{"compound": "orthorhombic SRO", "system": "(101)-oriented surface", "method": "DFT (r2SCAN)", "surface energy σ [J/m²]": 1.33}
{"compound": "F11HK4OSi2", "space_group": "P2_12_12_1, orthorhombic", "system": "(102)-oriented surface", "method": "DFT (r2SCAN)", "surface energy σ [J/m²]": 0.20}
{"compound": "manganese orthosilicate", "space_group": "I-42d, tetragonal", "system": "(110)-oriented surface", "method": "r2SCAN+U", "surface energy σ [J/m²]": 0.98}
{"compound": "Mg3MoO6", "space_group": "R3, rhombohedral", "system": "(10-14)-oriented surface", "method": "DFT (r2SCAN)", "remark": "may be polar", "surface energy σ [J/m²]": 1.18}
{"compound": "AlFe24Si17Ti6", "space_group": "Immm, orthorhombic", "system": "(031)-oriented surface, ISPIN = 1", "method": "DFT (r2SCAN)", "surface energy σ [J/m²]": 3.02}
{"compound": "Co4Si7", "space_group": "R-3m, rhombohedral", "system": "(01-18)-oriented surface, ISPIN = 1", "method": "DFT (r2SCAN)", "surface energy σ [J/m²]": 1.76}
{"compound": "C6CaFe3La2", "space_group": "Amm2, orthorhombic", "system": "(102)-oriented surface", "method": "DFT (r2SCAN)", "surface energy σ [J/m²]": 1.31}
{"compound": "Be2N2O7", "space_group": "Pa-3, cubic", "system": "(110)-oriented surface", "method": "DFT (r2SCAN)", "surface energy σ [J/m²]": 0.15}